Simulation summary

[TASK] O4 Sr3 Zn1 (space group I-42m, No. 121): direction-averaged hole mass m_h (harmonic mean) = 3.668 m₀
[PBEsol] ordered Cd0.5Hg0.25Zn0.25Te (space group Amm2, No. 38) (remark: doubtful: the gap is so narrow that the bands may be inverted): direction-averaged hole mass m_h (harmonic mean) = 0.074 m₀
[r2SCAN] Ca3 Sn1 Te4 (space group I-42m, No. 121): direction-averaged hole mass m_h (harmonic mean) = 1.028 m₀
[HISS] double half-Heusler Ti2Ni2InSb: direction-averaged hole mass m_h (harmonic mean) = 0.721 m₀, G_H = 77.02 GPa, polycrystalline Young's modulus (Hill) = 196.7 GPa, c11 = 255.0 GPa, c12 = 92.24 GPa, c13 = 93.99 GPa